{"formula": "ErFeRu", "sg": "Imma", "xc": "r2SCAN+rVV10", "mean atomic volume [Å³ per atom]": 16.6}
{"formula": "AlCr4Te8", "sg": "F-43m", "xc": "r²SCAN", "maximum local magnetic moment [Bohr magnetons]": 3.13, "spontaneous magnetization [T]": 0.36, "magnitude of the spin polarization at the Fermi level [%]": 60, "E(lowest non-FM order) − E(FM) [meV per magnetic atom]": 8}
{"formula": "W31Zn", "sg": "Fm-3m", "xc": "r²SCAN", "total magnetic moment per atom [μB/atom]": 0.00}
{"formula": "NdNiAl", "sg": "P-62m", "case": "(21-31) face, without spin polarization", "xc": "r²SCAN", "E_surf [J/m^2]": 1.33}